Calculated properties

We ran r²SCAN-D4//ωB97X-D3(BJ) on the gas-phase ion-pair formation e⁻ + Pt(CO)3(SMe2) → Pt(CO)3⁻ + Me2S⁺ + e⁻ (remark: not checked against measurements) and found that its 0 K thermochemical threshold energy is 7.35 eV.
When the gas-phase dissociative electron attachment e⁻ + Mo(acac)3 → Mo(acac)2⁻ (rearranged) + acac (acac: acetylacetonato) is calculated with B2GP-PLYP-D3(BJ)//ωB97X-D3(BJ) (remark: not checked against measurements; a ground state's spin is unsure), the 0 K thermochemical threshold energy is 3.64 eV.
We ran CCSD(T)//ωB97X-D3(BJ) on the gas-phase dissociative electron attachment e⁻ + AlMe2(OPh) → AlMe(OPh)⁻ + CH3 (remark: not checked against measurements) and found that its 0 K thermochemical threshold energy is 2.03 eV.
We ran B2GP-PLYP-D3(BJ)//ωB97X-D3(BJ) on the gas-phase dissociative electron attachment e⁻ + SiCl3(hmds) → SiCl2(hmds)⁻ + Cl (hmds: bis(trimethylsilyl)amido) (remark: not checked against measurements) and found that its 0 K thermochemical threshold energy is 2.33 eV.
We ran B2GP-PLYP-D3(BJ)//ωB97X-D3(BJ) on the gas-phase ion-pair formation e⁻ + BH2(NiPr2) → BH2⁻ + NiPr2⁺ (rearranged) + e⁻ (remark: not checked against measurements; a ground state's spin is unsure) and found that its 0 K thermochemical threshold energy is 9.96 eV.
We ran ωB97M-V//ωB97X-D3(BJ) on the gas-phase dissociative electron attachment e⁻ + ScCl2(OSiMe3) → ScCl2⁻ + OSiMe3 (remark: not checked against measurements; unsure, as CCSD(T) disagrees) and found that its 0 K thermochemical threshold energy is 4.18 eV.
We ran CCSD(T)//ωB97X-D3(BJ) on the gas-phase ion-pair formation e⁻ + S(OH)(OtBu) → S(OH)⁻ + OtBu⁺ (rearranged) + e⁻ (remark: not checked against measurements) and found that its 0 K thermochemical threshold energy is 7.19 eV.
We ran B2GP-PLYP-D3(BJ)//ωB97X-D3(BJ) on the gas-phase dissociative electron attachment e⁻ + Zr(NMe2)3(OSiH3) → Zr(NMe2)3 + SiH3O⁻ (remark: not checked against measurements) and found that its 0 K thermochemical threshold energy is 2.81 eV.
We ran ωB97M-V//ωB97X-D3(BJ) on the gas-phase dissociative electron attachment e⁻ + S(OtBu)2 → S(OtBu) + OtBu⁻ (remark: not checked against measurements) and found that its 0 K thermochemical threshold energy is 1.02 eV.
We ran r²SCAN-D4//ωB97X-D3(BJ) on the gas-phase dissociative electron attachment e⁻ + Zr(GeH3)(NMe2)3 → Zr(NMe2)3⁻ + GeH3 (remark: not checked against measurements) and found that its 0 K thermochemical threshold energy is 2.73 eV.
When the gas-phase dissociative electron attachment e⁻ + V(OH)(OEt)3 → V(OH)(OEt)2 + OEt⁻ is calculated with r²SCAN-D4//ωB97X-D3(BJ) (remark: not checked against measurements), the 0 K thermochemical threshold energy is 2.17 eV.